First-principles data

CoSi₂ (cobalt silicide) in Fm3̄m, cubic, antimony on the silicon site; optB86b-vdW on r2SCAN geometries (remark: not checked against measurements); solution energy (against bulk Sb and bulk Si) 1.68 eV